Crystal; Symmetry; Case; Method; Remark; Result
Al(acac) adsorbed on Al/Rh-terminated RhAl(110); -; acac: acetylacetonate; rev-vdW-DF2; -; "net Bader charge on the adsorbate 1.10 e; work function change on adsorption (one adsorbate per 1.01 nm²) -1.54 eV; highest harmonic wavenumber of the adsorbate 3121 cm-1"
N(CH3)3 adsorbate on RuAl(100), Al-terminated; -; -; rev-vdW-DF2; -; "shortest bond from adsorbate N to surface Al 2.26 Å; C-N bond length within the adsorbate 1.48 Å"
interstitial O2 molecule in a-InZnO with In:Zn = 1:1; -; at a site beside a void where it rests at charge 0 as a triplet O2 molecule, with O bonded to In at 2.60 Å, and O bonded to Zn at 2.29 Å, Zn at 2.40 Å, Fermi level at the conduction band minimum, against O2 gas; r2SCAN; "a learned potential made the glass; not checked against measurements, and a related check on crystals missed; without dispersion; one site in one model"; formation energy (charge 0) 1.26 eV
F_i defect in amorphous Ga-Zn oxide, cation ratio Ga:Zn = 1:2; -; site of a threefold-coordinated fluoride anion at charge -1, F–Zn distances of 2.03, 2.04 and 2.20 Å, Fermi energy at the conduction band edge, with respect to ½F2; HSE06 (relaxed in HSE06); "a learned potential made the glass; not checked against measurements; one site in one model"; formation energy (charge -1) -3.84 eV
clean Mo(110) surface; -; "reaction [C5H14NSi]* + Mo(NMe2)4 → NMe2* + [C5H14NSi]Mo(NMe2)3* (Mo(NMe2)4 = tetrakis(dimethylamido)molybdenum) at a full inhibitor layer of (dimethylamino)trimethylsilane (bound by SiMe3(NMe2) → SiC5H14N* + ½ H2; 2.0 per nm²), at a gas pressure of 10 Pa, in a 1.54 nm² simulation cell"; transition-state theory on rev-vdW-DF2//r²SCAN+rVV10; "not checked against measurements; an unconfirmed saddle; with estimated vibrations"; log10 of the rate constant of the reaction from the adsorbed state in s⁻¹ (250 °C) -8.7
unsupported 8-cation-layer (011) slab cleaved from ferroelectric o-HfO2 (Pca21); -; polarization along c, HCl adsorbed on both sides, 3 per side per 37 Å² surface cell; one-shot HSE06 on r²SCAN+rVV10 orbitals and geometries; "not checked against measurements; it may have no barrier to the lower form; sensitive to the arrangement of H; only metastable; the k-mesh can miss a band edge"; "electron affinity (from the bulk band edge, polarization's positive face) 2.39 eV; electron affinity (from the bulk band edge, polarization's negative face) 2.97 eV"
elementary step I2* → 2 I* on IrAl(110) with mixed Al/Ir termination; -; -; rev-vdW-DF2; "this method missed its lab check; no saddle, as the path falls straight to the products; a reactant or product has no intact minimum"; energy of the proposed path's top relative to the gas-phase reactant -1.13 eV
an isolated pair of neutral Li and Au atoms; -; lowest electronic state found, relative to the separate atoms; scalar-relativistic Hartree-Fock; not checked against measurements; "interaction energy (0.9 Å apart) 53.30 eV; interaction energy (1 Å apart) 34.34 eV; interaction energy (1.1 Å apart) 22.18 eV; interaction energy (1.2 Å apart) 14.36 eV; interaction energy (1.3 Å apart) 9.253 eV; interaction energy (1.4 Å apart) 5.851 eV"
diamond cubic Si; Fd-3m; Mo at a substitutional site (Mo_{Si}), charge -1, spin 1/2, about D2d symmetry, nucleus: Si with 4 Si at 2.35 to 2.36 Å, 3.87 Å from the atom with the most spin, mean of 8 alike; r²SCAN on HSE06 geometries; -; net spin on the atom (in its Voronoi cell) 0.005 electrons
a-SiO2 functionalized with OH at 4.1 groups/nm²; -; "N atom (in C3H10N, which has no bond to the surface; bonded to H and 3 C; donating an H bond to O) of reacted NMe3 (turned into C3H10N (with H from the slab, with no bond to the surface)), surface coverage 0.69 nm⁻²"; HSE06 ΔSCF on r²SCAN+rVV10 geometries; "not checked against measurements; one small patch, and a learned potential made the glass; the surface is metastable, as it has a lower form; other products may be lower"; core-level N 1s binding-energy shift (relative to N bonded to 3 C in gaseous NMe3) 2.73 eV
amorphous InGaZnO_x (In/Ga/Zn molar ratio 4/2/3); -; "O atom (bonded to 2 In and 2 Zn; 2.78 Å from the defect) at an O vacancy holding one H (charge +1; as H on metal; the missing O was bonded to 3 In and 1 Zn; nearest metals In at 2.1 Å, In at 2.3 Å, Zn at 2.3 Å, In at 2.4 Å and Zn at 3.2 Å)"; HSE06 on r²SCAN geometries; "such values missed their lab check; a learned potential made the glass"; quadrupole coupling C_Q of ¹⁷O 2.56 MHz
Na/Sc co-substituted wurtzite ZnO with cation-site fractions of 4.17% Na and 4.17% Sc; -; unstressed, one Zn44Na2Sc2O48 SQS, +P to −P along the lowest unconstrained path located, 48 f.u. switched; r2SCAN; not checked against measurements; switching barrier 57.0 meV per formula unit